Calculations on the C-graphene system (single atom, defect-free sheet, no substrate) (landing-site geometry) with r2SCAN+rVV10 yield a highest harmonic vibrational frequency of the guest (sheet fixed) of 740 cm^-1, a 2nd highest harmonic wavenumber of the guest with the sheet frozen of 474 cm^-1 and a 3rd highest harmonic wavenumber of the guest with the sheet frozen of 306 cm^-1. With r2SCAN+rVV10, we obtain for single S atom on free-standing 1L h-BN with a 5-7-7-5 Stone–Wales defect (where it lands from above, the relaxed defect's two sides differing and one being called the upper) (remark: the atom heals the defect) a highest harmonic vibrational frequency of the guest (sheet fixed) of 450 cm^-1, a 2nd highest harmonic wavenumber of the guest with the sheet frozen of 351 cm^-1 and a 3rd highest harmonic wavenumber of the guest with the sheet frozen of 205 cm^-1. Calculations on one F atom on free-standing graphene with a four-atom hole (one C and its three neighbours) whose 6 rim atoms each carry one H (where it lands) with r2SCAN+rVV10 yield a highest harmonic vibrational frequency of the guest (sheet fixed) of 582 cm^-1, a 2nd highest harmonic wavenumber of the guest with the sheet frozen of 320 cm^-1 and a 3rd highest harmonic wavenumber of the guest with the sheet frozen of 250 cm^-1.